Calculations on substitutional defect (OH)_Se in an unsupported 2H-WSe2 monolayer with dielectric-dependent range-separated hybrid r2SCAN yield a stable charge state at midgap Fermi level of 1 e, a highest stable charge state of 1 e and a most negative stable charge state of -1 e.
Calculations on free-standing 2H-MoS2 monolayer with Cr at the S site with dielectric-dependent range-separated hybrid r2SCAN yield a stable charge state at midgap Fermi level of 0.00 e, a highest stable charge state of 1 e and a most negative stable charge state of -1 e.